Computed values

crystal	symmetry	method	energy of formation [eV/atom]
trigonal Ta3AuC2	P-3m1	r²SCAN	-0.58